First-principles data

| Formula | Symmetry | System | Theory | Remark | Result |
|---|---|---|---|---|---|
| w-aluminum nitride | - | Ti–Li complex (Ti_Al–Li_Al), charge -1 | DFT-r2SCAN | such values missed their lab check | N 1s EB(defective) − EB(pristine) in the initial-state picture for an atom 1.3 Å from the defect centre -0.48 eV; N 1s EB(defective) − EB(pristine) in the initial-state picture for an atom 2.0 Å from the defect centre -1.34 eV; ΔEB(N 1s) relative to the perfect crystal (initial state, mean of 2 atoms 2.6 Å from the defect centre) 0.00 eV; ΔEB(N 1s) relative to the perfect crystal (initial state, mean of 2 atoms 3.1 Å from the defect centre) -1.66 eV; N 1s EB(defective) − EB(pristine) in the initial-state picture for an atom 3.3 Å from the defect centre 0.12 eV; N 1s EB(defective) − EB(pristine) in the initial-state picture for an atom 4.3 Å from the defect centre -0.57 eV |
| h-boron nitride | P6₃/mmc | antisite N on the B sublattice (N_B), at the measured lattice, charge +2 | DFT-r2SCAN | such values missed their lab check | N 1s EB(defective) − EB(pristine) in the initial-state picture for an atom 0.0 Å from the defect centre 10.34 eV; ΔEB(N 1s) relative to the perfect crystal (initial state, mean of 3 atoms 1.3 Å from the defect centre) 5.62 eV; ΔEB(N 1s) relative to the perfect crystal (initial state, mean of 3 atoms 2.9 Å from the defect centre) 2.31 eV; ΔEB(N 1s) relative to the perfect crystal (initial state, mean of 2 atoms 3.3 Å from the defect centre) 1.16 eV |
| Si2N2O | Cmc21 | Al on Si's site next to C on N's site, charge 0 | DFT-r2SCAN | such values missed their lab check | initial-state N 1s BE shift vs. pristine bulk (one atom at 2.2 Å from the defect center, lower-valued of 2 distinct environments there) -0.97 eV; initial-state ΔEB(N 1s) w.r.t. perfect crystal (one atom at r = 2.2 Å from defect center, higher-valued of 2 site types at this r) -0.32 eV; O 1s EB(defective) − EB(pristine) in the initial-state picture for an atom 2.2 Å from the defect centre -0.96 eV; Si 2p EB(defective) − EB(pristine) in the initial-state picture for an atom 2.4 Å from the defect centre -0.15 eV; Si 2p EB(defective) − EB(pristine) in the initial-state picture for an atom 2.5 Å from the defect centre -0.13 eV; N 1s EB(defective) − EB(pristine) in the initial-state picture for an atom 3.0 Å from the defect centre 0.07 eV |